r2SCAN+rVV10 gives Sr5Bi2O2 (space group #123) a ρ of 5.75 g cm⁻³, a signed distance to the hull of all other phases (positive above) of 61 meV per atom and an energy of cohesion of 4.25 eV/atom.
r2SCAN gives Ni4InSb (space group #63) a ρ of 9.30 g cm⁻³, a signed distance to the hull of all other phases (positive above) of 27 meV per atom, an energy of cohesion of 4.07 eV/atom and a Fermi-level density of states of 0.55 per eV per atom.
r2SCAN predicts that LaCoGe (space group #129) has a ρ of 7.07 g cm⁻³, a signed distance to the hull of all other phases (positive above) of 37 meV per atom, an energy of cohesion of 4.78 eV/atom and a Fermi-level density of states of 0.43 per eV per atom.
r2SCAN gives Ba3Sn2O7 (space group I4/mmm) a ρ of 6.81 g cm⁻³, a signed distance to the hull of all other phases (positive above) of -1 meV per atom and an energy of cohesion of 5.26 eV/atom.
r2SCAN gives Fe5Co (space group #65) a ρ of 8.10 g cm⁻³, a signed distance to the hull of all other phases (positive above) of 5 meV per atom, an energy of cohesion of 4.76 eV/atom and a Fermi-level density of states of 0.54 per eV per atom.
r2SCAN+U+rVV10 gives CaVSi2O6 (space group #15) a ρ of 3.61 g cm⁻³ and a signed distance to the hull of all other phases (positive above) of -15 meV per atom.
r2SCAN predicts that La2Zr2O5S2 (space group I4/mmm) has a ρ of 5.07 g cm⁻³, a signed distance to the hull of all other phases (positive above) of -9 meV per atom and an energy of cohesion of 6.99 eV/atom.
r2SCAN gives Y2MgCu2 (space group #127) a ρ of 5.07 g cm⁻³, a signed distance to the hull of all other phases (positive above) of -13 meV per atom, an energy of cohesion of 3.78 eV/atom and a Fermi-level density of states of 1.07 per eV per atom.
Experiment gives Hg3HfSe2Cl6 (monoclinic) a density of 5.88 g/cm³ (calculated from X-ray cell). r2SCAN+rVV10 predicts that Hg3HfSe2Cl6 (space group #14) has a ρ of 5.94 g cm⁻³, a signed distance to the hull of all other phases (positive above) of -37 meV per atom and an energy of cohesion of 3.13 eV/atom.
r2SCAN gives Ba3RuO6 (space group #14) a ρ of 6.06 g cm⁻³, a signed distance to the hull of all other phases (positive above) of 57 meV per atom and an energy of cohesion of 5.21 eV/atom.
r2SCAN gives Tc3Co4Si (space group #139) a ρ of 9.48 g cm⁻³, a signed distance to the hull of all other phases (positive above) of 171 meV per atom, an energy of cohesion of 5.27 eV/atom and a Fermi-level density of states of 0.41 per eV per atom.
r2SCAN+D4 predicts that Si2Se (space group #63) has a ρ of 3.26 g cm⁻³ and a signed distance to the hull of all other phases (positive above) of 53 meV per atom.
r2SCAN+U gives LaMoO3 (space group #62) a ρ of 6.98 g cm⁻³ and a signed distance to the hull of all other phases (positive above) of -72 meV per atom.
r2SCAN predicts that ThNi5 (space group P6/mmm) has a ρ of 10.63 g cm⁻³, a signed distance to the hull of all other phases (positive above) of -56 meV per atom, an energy of cohesion of 5.21 eV/atom and a Fermi-level density of states of 0.78 per eV per atom.
r2SCAN predicts that Mn7SnN2 (space group #123) has a ρ of 6.71 g cm⁻³, a signed distance to the hull of all other phases (positive above) of -2 meV per atom, an energy of cohesion of 3.87 eV/atom and a Fermi-level density of states of 0.47 per eV per atom.
r2SCAN gives L21 Co2MnGe a ρ of 8.87 g cm⁻³, a signed distance to the hull of all other phases (positive above) of -44 meV per atom, an energy of cohesion of 4.40 eV/atom and a Fermi-level density of states of 0.31 per eV per atom.
Experiment gives LiNO3 (R-3c) a density of 2.38 g/cm³ (hexagonal). rev-vdW-DF2 gives LiNO3 (space group #167) a ρ of 2.39 g cm⁻³ and a signed distance to the hull of all other phases (positive above) of -267 meV per atom.
PBEsol gives CaCuIn2 (space group #63) a ρ of 6.43 g cm⁻³, a signed distance to the hull of all other phases (positive above) of 17 meV per atom and a Fermi-level density of states of 0.31 per eV per atom.
r2SCAN predicts that K2Ba2Pt (space group #166) has a ρ of 3.19 g cm⁻³, a signed distance to the hull of all other phases (positive above) of 4 meV per atom, an energy of cohesion of 2.72 eV/atom and a Fermi-level density of states of 0.63 per eV per atom.
r2SCAN predicts that Mo3Fe3C (space group #227) has a ρ of 8.87 g cm⁻³, a signed distance to the hull of all other phases (positive above) of 56 meV per atom, an energy of cohesion of 5.49 eV/atom and a Fermi-level density of states of 0.79 per eV per atom.
r2SCAN+D4 predicts that AlSiTe (space group #166) has a ρ of 3.71 g cm⁻³ and a signed distance to the hull of all other phases (positive above) of 2 meV per atom.
In experiments on IrO2 (P42/mnm), the density is 11.7 g/cm³. In experiments on IrO2 (tetragonal, P42/mnm), the cohesive energy is 4.6736 eV per atom (0 K). r2SCAN predicts that IrO2 (space group Pa-3) has a ρ of 12.78 g cm⁻³, a signed distance to the hull of all other phases (positive above) of 82 meV per atom, an energy of cohesion of 5.14 eV/atom and a Fermi-level density of states of 0.48 per eV per atom.
In experiments on MnP2O6 (amorphous), the density is 2.92 g/cm³ (melt-quenched glass). r2SCAN+U gives MnP2O6 (space group #15) a ρ of 3.24 g cm⁻³.
r2SCAN predicts that SrZn2N2 (space group #164) has a ρ of 6.10 g cm⁻³, a signed distance to the hull of all other phases (positive above) of -5 meV per atom and an energy of cohesion of 3.29 eV/atom.
r2SCAN+rVV10 predicts that Rb2Te3 (space group #62) has a ρ of 4.60 g cm⁻³, a signed distance to the hull of all other phases (positive above) of -22 meV per atom and an energy of cohesion of 2.71 eV/atom.
r2SCAN gives CsLuS2 (space group #194) a ρ of 5.56 g cm⁻³, a signed distance to the hull of all other phases (positive above) of -67 meV per atom and an energy of cohesion of 4.82 eV/atom.
r2SCAN+rVV10 gives CsMg4Sb2P (space group P4/mmm) a ρ of 3.61 g cm⁻³, a signed distance to the hull of all other phases (positive above) of 49 meV per atom and an energy of cohesion of 2.82 eV/atom.
Experiment gives BaF2 (Fm-3m) a density of 4.89 g/cm³ (printed as specific gravity) and a cohesive energy of 5.31 eV per atom (heats of formation). r2SCAN predicts that cubic BaF2 (space group #225) has a ρ of 4.90 g cm⁻³, a signed distance to the hull of all other phases (positive above) of -848 meV per atom and an energy of cohesion of 5.45 eV/atom.
r2SCAN predicts that In2Se2S (space group #109) has a ρ of 4.09 g cm⁻³, a signed distance to the hull of all other phases (positive above) of 53 meV per atom and an energy of cohesion of 3.23 eV/atom.
Experiment gives PbPr2Se4 (cubic, I-43d) a density of 7.3531 g/cm³ (X-ray density). r2SCAN+rVV10 gives PbPr2Se4 (space group #122) a ρ of 7.24 g cm⁻³ and a signed distance to the hull of all other phases (positive above) of 19 meV per atom.
r2SCAN predicts that Ba3(BO3)2 (space group #167) has a ρ of 4.98 g cm⁻³, a signed distance to the hull of all other phases (positive above) of 7 meV per atom and an energy of cohesion of 6.25 eV/atom.
r2SCAN gives CeRh4Zn3 (space group #166) a ρ of 10.32 g cm⁻³, a signed distance to the hull of all other phases (positive above) of 31 meV per atom, an energy of cohesion of 4.34 eV/atom and a Fermi-level density of states of 0.35 per eV per atom.